Calculated properties

orthorhombic La3PS2 (space group Immm, no. 71) by r²SCAN, from the optical spectrum => ħω_p (Drude) 4.75 eV
orthorhombic Li16Cu32GaGe3Si12 (space group Fmmm, no. 69) by r²SCAN, from the optical spectrum => ħω_p (Drude) 6.02 eV
orthorhombic intermetallic Ca9Pd (space group Cmcm, no. 63) by r²SCAN, from the optical spectrum => ħω_p (Drude) 2.73 eV
rhombohedral Hf2Zr2CN3 (space group R-3m, no. 166) by r²SCAN, from the optical spectrum => ħω_p (Drude) 6.93 eV
orthorhombic Tb3PS2 (space group Immm, no. 71), wavelength: 555, thickness: 200 by PBEsol, from the optical spectrum => ħω_p (Drude) 5.71 eV
Na4NbO4 (space group P2/c) by r²SCAN, from the optical spectrum => ħω_p (Drude) 2.28 eV
monoclinic Cu21OTe16 (space group Pm, no. 6) by r²SCAN, from the optical spectrum => ħω_p (Drude) 2.14 eV
tetragonal intermetallic AgZnIn4 (space group P4/nbm, no. 125) by r²SCAN, from the optical spectrum => ħω_p (Drude) 7.88 eV
tetragonal intermetallic CoCu6Ga3 (space group P4/mmm, no. 123) by r²SCAN, from the optical spectrum => ħω_p (Drude) 7.08 eV
rock-salt ThN (space group Fm-3m), wavelength: 633, thickness: 10 by r²SCAN, from the optical spectrum => ħω_p (Drude) 6.67 eV
rhombohedral Mg5SiO4 (space group R-3m, no. 166) by r²SCAN, from the optical spectrum => ħω_p (Drude) 4.93 eV
hexagonal calcium scandium sulfide (Ca3Sc2S5) (space group P63/mmc, no. 194) by r²SCAN, from the optical spectrum => ħω_p (Drude) 1.93 eV
cubic intermetallic MgCu (space group Pm-3m, no. 221) by r²SCAN, from the optical spectrum => ħω_p (Drude) 8.67 eV
monoclinic C20H56Br (space group C2, no. 5), wavelength: 633, thickness: 10 by r²SCAN, from the optical spectrum => ħω_p (Drude) 1.72 eV
cubic intermetallic Li2AuSn (space group F-43m, no. 216), wavelength: 633, thickness: 10 by PBEsol, from the optical spectrum => ħω_p (Drude) 6.75 eV
orthorhombic intermetallic Mg2Ga (space group Pnma, no. 62) by r²SCAN, from the optical spectrum => ħω_p (Drude) 6.27 eV
orthorhombic barium scandium oxide (BaSc4O6) (space group Cmcm, no. 63) by r²SCAN, from the optical spectrum => ħω_p (Drude) 2.71 eV
Ba2LaCu3O7 (space group Pmmm) by r²SCAN, from the optical spectrum => ħω_p (Drude) 2.06 eV
cubic potassium gallium fluoride (KGa2F6) (space group Fm-3m, no. 225) by r²SCAN, from the optical spectrum => ħω_p (Drude) 3.62 eV
hexagonal intermetallic Na4PtIn (space group P63/mmc, no. 194) by r²SCAN, from the optical spectrum => ħω_p (Drude) 4.92 eV
cubic barium bismuth tin oxide (Ba4Bi3SnO12) (space group Im-3m, no. 229) by r²SCAN, from the optical spectrum => ħω_p (Drude) 2.79 eV
triclinic potassium aluminum oxide (K6AlO3) (space group P-1, no. 2), wavelength: 633, thickness: 10 by r²SCAN, from the optical spectrum => ħω_p (Drude) 1.98 eV
SiAs2Se4 (space group Pccm) by r²SCAN, from the optical spectrum => ħω_p (Drude) 5.66 eV
Rb3In3BiSb2 (space group P4/nmm) by r²SCAN+rVV10, from the optical spectrum => ħω_p (Drude) 3.92 eV